TlSbP$_2$S$_6$ (P2$_1$) by r²SCAN+rVV10 -> highest phonon frequency 666 cm-1, highest longitudinal phonon frequency at gamma 666 cm-1, mean phonon frequency 234 cm-1, Debye temperature of the mean phonon frequency 449 K, widest phonon gap 70 cm-1, zero point energy 43.5 meV/atom
CuGa3P2Se2 (P-4m2) by r²SCAN -> highest phonon frequency 391 cm-1, highest longitudinal phonon frequency at gamma 383 cm-1, mean phonon frequency 203 cm-1, Debye temperature of the mean phonon frequency 389 K, widest phonon gap 63 cm-1, zero point energy 37.7 meV/atom
Cu2ZnO4 (R3m) by r²SCAN (remark: may be too low, without LO-TO splitting) -> highest phonon frequency 648 cm-1
silver manganese fluoride (Ag$_3$MnF$_8$) (C222) by r²SCAN+U (remark: has imaginary modes; may be too low, without LO-TO splitting) -> highest phonon frequency 632 cm-1